- gaseous WCl2, name: tungsten dichloride: ωB97M-V without VV10//ωB97X-D3(BJ) (remark: a ground state's spin is unsure) permanent electric dipole moment 1.59 D
- amorphous-phase AlF3, ligand transfer F* + SiCl4 → Cl* + SiFCl3, which hands Cl to a top Al atom (originally bonded to 5 F), 1.39 nm² supercell: r2SCAN+rVV10 (remark: one site of one small amorphous model) new chlorine–aluminum bond length in the product 2.08 Å
- amorphous Si36O75H6 cell representing SiO2 with one OH per six silicon atoms, reaction Si-O + NH3 → Si-NH2 + H-O of one molecule with one Si-O bond, site selected as typical, Si–O distance 1.61 Å, first shell of 4 O for the attacked Si and 2 Si for the leaving O, Si–O–Si = 134°: r2SCAN+rVV10 (remark: this method missed its lab check on reaction energies; the glass is a bond-switching model) change in Gibbs free energy on reaction at 1 bar per gaseous species and 25 °C 1.55 eV, change in Gibbs free energy on reaction at 1 bar per gaseous species and 400 °C 2.14 eV, change in Gibbs free energy on reaction at 1 bar per gaseous species and 900 °C 2.86 eV
- zinc-blende SiGe, vacancy on the silicon sublattice, an ordered alloy, charge -2, spin 1, about C3v symmetry, nucleus: Ge with 4 Si at 2.40 to 2.41 Å, 4.1 Å from the atom with the most spin, mean of 3 alike: r2SCAN on HSE06 geometries (remark: the ground state is unsure; the isotropic part lacks core polarization) a_iso(⁷³Ge) -4.17 MHz, uniaxial part (A∥ − A_iso)/2 of the Ge-73 hyperfine tensor -0.74 MHz